r2SCAN predicts that an In atom (bonded to 6 O; 3.32 Å from the defect) at an O vacancy (charge +2; the missing O was bonded to 1 In and 2 Ga; nearest metals Ga at 1.8 Å, In at 2.1 Å, Ga at 2.6 Å, Ga at 3.2 Å and In at 3.3 Å) in amorphous indium-gallium oxide (1:2 In:Ga) (remark: such values missed their lab check, which had only other elements; a learned potential made the glass; includes a lasting rearrangement of the glass) has a ¹¹⁵In quadrupole coupling C_Q (eQV_zz/h) of 204 MHz and an asymmetry parameter η of the electric field gradient tensor of 0.29.
LAK on r2SCAN geometries gives an In atom (bonded to 4 O; 3.01 Å from the defect) at an O vacancy with one H 4.4 Å away (charge -1; as H on metal; the missing O was bonded to 3 In; the metals nearest to the vacant site are In at 1.5 Å, In at 2.2 Å, Ga at 2.5 Å, In at 2.7 Å and In at 3.5 Å) in amorphous oxide with a metal composition of In:Ga:Zn = 3:1:2 (remark: such values missed their lab check, which had only other elements; a learned potential made the glass; it may ionize in a larger cell; metals trap two of the electrons, and in HSE06 such forms are almost never as stable as charge +1; includes a lasting rearrangement of the glass) a ¹¹⁵In quadrupole coupling C_Q (eQV_zz/h) of 238 MHz.
r2SCAN gives an In atom (neighbours O at 2.12, 2.18, 2.29, 2.31 and 2.63 Å; H at 1.72 Å; nearest metal In at 3.38 Å; 1.72 Å from the defect) at interstitial H (charge -1; as H on metal; nearest metals In at 1.7 Å, In at 3.1 Å, In at 3.1 Å, In at 3.2 Å and In at 3.5 Å) in amorphous-phase In₂O₃ (remark: such values missed their lab check, which had only other elements; a learned potential made the glass; usually not the lowest form at this charge; includes a lasting rearrangement of the glass) a ¹¹⁵In quadrupole coupling C_Q (eQV_zz/h) of -481 MHz and an asymmetry parameter η of the electric field gradient tensor of 0.48.
LAK on r2SCAN geometries predicts that an In atom (bonded to 4 O; to 5 O without the defect; 2.87 Å from the defect) at an O vacancy (charge +2; the missing O was bonded to 2 In and 2 Ga; nearest metals Ga at 2.4 Å, In at 2.5 Å, Ga at 2.6 Å, In at 2.9 Å and In at 3.6 Å) in amorphous In-Ga-Zn oxide (In:Ga:Zn = 2:3:1) (remark: such values missed their lab check, which had only other elements; a learned potential made the glass) has a ¹¹⁵In quadrupole coupling C_Q (eQV_zz/h) of 303 MHz.
HSE06 on r2SCAN geometries predicts that an In atom (bonded to 5 O; to 6 O without the defect; 3.74 Å from the defect) at interstitial H (charge +1; as a hydroxyl; nearest metals In at 2.5 Å, In at 2.6 Å, Ga at 2.9 Å, In at 3.2 Å and In at 3.5 Å) in low-density non-crystalline InGaZnO₄ (mass density 5.53 g/cm³) (remark: such values missed their lab check, which had only other elements; a learned potential made the glass) has a ¹¹⁵In quadrupole coupling C_Q (eQV_zz/h) of -375 MHz.
HSE06 on r2SCAN geometries predicts that an In atom (neighbours O at 2.11, 2.20, 2.21, 2.25 and 2.40 Å; H at 1.85 Å; nearest metal Ga at 3.16 Å; 1.85 Å from the defect) at interstitial H (charge -1; as H on metal; nearest metals In at 1.8 Å, In at 1.9 Å, In at 2.7 Å, In at 3.0 Å and Zn at 3.2 Å) in amorphous oxide with a metal composition of In:Ga:Zn = 3:2:1 (remark: such values missed their lab check, which had only other elements; a learned potential made the glass; usually not the lowest form at this charge) has a ¹¹⁵In quadrupole coupling C_Q (eQV_zz/h) of -258 MHz and an asymmetry parameter η of the electric field gradient tensor of 0.68.
r2SCAN predicts that an In atom (bonded to 6 O at 2.06 to 2.37 Å) in amorphous oxide with a metal composition of In:Ga:Zn = 10:1:1 (pristine, quenched model 5) (remark: such values missed their lab check, which had only other elements; a learned potential made the glass) has a ¹¹⁵In quadrupole coupling C_Q (eQV_zz/h) of 358 MHz and an asymmetry parameter η of the electric field gradient tensor of 0.23.
HSE06 on r2SCAN geometries gives an In atom (neighbours O at 2.06, 2.13, 2.14, 2.20 and 2.24 Å; nearest metal Ga at 3.05 Å; 2.21 Å from the defect) at an O vacancy (charge +2; the missing O was bonded to 1 In and 2 Ga; nearest metals Ga at 2.1 Å, In at 2.2 Å, Ga at 2.6 Å, Ga at 2.8 Å and In at 3.6 Å) in amorphous In-Ga oxide (In:Ga = 2:1) (remark: such values missed their lab check, which had only other elements; a learned potential made the glass; includes a lasting rearrangement of the glass; the sign means little, as η is near 1) a ¹¹⁵In quadrupole coupling C_Q (eQV_zz/h) of -313 MHz and an asymmetry parameter η of the electric field gradient tensor of 0.91.
r2SCAN predicts that an In atom (bonded to 5 O; 2.49 Å from the defect) at an O vacancy holding one H (charge -1; as H on metal; the missing O was bonded to 2 In and 2 Zn; nearest metals Zn at 2.1 Å, Zn at 2.2 Å, In at 2.5 Å, In at 2.5 Å and In at 3.2 Å) in amorphous indium-zinc oxide (2:1 In:Zn) (remark: such values missed their lab check, which had only other elements; a learned potential made the glass; the structure isn't a minimum in HSE06; it may ionize in a larger cell; metals trap two of the electrons, and in HSE06 such forms are almost never as stable as charge +1; includes a lasting rearrangement of the glass) has a ¹¹⁵In quadrupole coupling C_Q (eQV_zz/h) of 242 MHz and an asymmetry parameter η of the electric field gradient tensor of 0.65.
HSE06 on r2SCAN geometries gives an In atom (bonded to 5 O at 2.09 to 2.17 Å) in amorphous indium-gallium oxide (3:1 In:Ga) (pristine, quenched model 7) (remark: such values missed their lab check, which had only other elements; a learned potential made the glass) a ¹¹⁵In quadrupole coupling C_Q (eQV_zz/h) of 195 MHz.
HSE06 on r2SCAN geometries gives an In atom (bonded to 5 O; 2.45 Å from the defect) at an O vacancy (charge 0; the missing O was bonded to 4 In; nearest metals In at 1.8 Å, In at 2.0 Å, In at 2.4 Å, In at 2.7 Å and In at 3.6 Å) in amorphous oxide with a metal composition of In:Ga:Zn = 4:1:1 (remark: such values missed their lab check, which had only other elements; a learned potential made the glass; it may ionize in a larger cell; the sign means little, as η is near 1) a ¹¹⁵In quadrupole coupling C_Q (eQV_zz/h) of -259 MHz.
HSE06 on r2SCAN geometries gives an In atom (bonded to 5 O and 1 H; to 6 O without the defect; 2.14 Å from the defect) at an O vacancy holding one H (charge +1; as H on metal; the missing O was bonded to 3 In; nearest metals In at 1.9 Å, In at 2.0 Å, In at 2.1 Å, In at 3.6 Å and In at 3.7 Å) in amorphous In-Zn oxide (In:Zn = 5:1) (remark: such values missed their lab check, which had only other elements; a learned potential made the glass) a ¹¹⁵In quadrupole coupling C_Q (eQV_zz/h) of 243 MHz.
HSE06 on r2SCAN geometries gives an In atom (bonded to 5 O; 2.22 Å from the defect) at an O vacancy (charge +2; the missing O was bonded to 4 In; nearest metals In at 2.1 Å, In at 2.2 Å, In at 2.2 Å, In at 2.2 Å and Ga at 3.4 Å) in amorphous indium-gallium oxide (1:1 In:Ga) (remark: such values missed their lab check, which had only other elements; a learned potential made the glass) a ¹¹⁵In quadrupole coupling C_Q (eQV_zz/h) of 177 MHz.
LAK on r2SCAN geometries gives an In atom (bonded to 5 O; to 6 O without the defect; 2.58 Å from the defect) at an O vacancy with one H 2.1 Å away (charge -1; as H on metal; the missing O was bonded to 2 In and 2 Zn; the metals nearest to the vacant site are Zn at 1.7 Å, In at 2.0 Å, Zn at 2.3 Å, In at 2.6 Å and Zn at 2.6 Å) in amorphous In-Zn oxide (In:Zn = 1:3) (remark: such values missed their lab check, which had only other elements; a learned potential made the glass; it may ionize in a larger cell; metals trap two of the electrons, and in HSE06 such forms are almost never as stable as charge +1) a ¹¹⁵In quadrupole coupling C_Q (eQV_zz/h) of 308 MHz.
HSE06 on r2SCAN geometries gives an In atom (with a share of the trapped electrons; neighbours O at 2.10, 2.14 and 2.15 Å; nearest metal Zn at 2.64 Å; 2.72 Å from the defect) at interstitial H (charge -1; as a hydroxyl; nearest metals Zn at 2.2 Å, Zn at 2.4 Å, Zn at 2.5 Å, In at 2.7 Å and In at 2.7 Å) in amorphous indium-zinc oxide (1:2 In:Zn) (remark: such values missed their lab check, which had only other elements; a learned potential made the glass; metals trap two of the electrons, and in HSE06 such forms are almost never as stable as charge +1; includes a lasting rearrangement of the glass) a ¹¹⁵In quadrupole coupling C_Q (eQV_zz/h) of -197 MHz and an asymmetry parameter η of the electric field gradient tensor of 0.34.
HSE06 on r2SCAN geometries gives an In atom (bonded to 6 O and 1 H; to 6 O without the defect; 1.94 Å from the defect) at interstitial H (charge -1; as H on metal; nearest metals Ga at 1.9 Å, In at 1.9 Å, Ga at 3.0 Å, Ga at 3.2 Å and Ga at 3.5 Å) in amorphous indium-gallium oxide (1:5 In:Ga) (remark: such values missed their lab check, which had only other elements; a learned potential made the glass; usually not the lowest form at this charge; the sign means little, as η is near 1) a ¹¹⁵In quadrupole coupling C_Q (eQV_zz/h) of -178 MHz.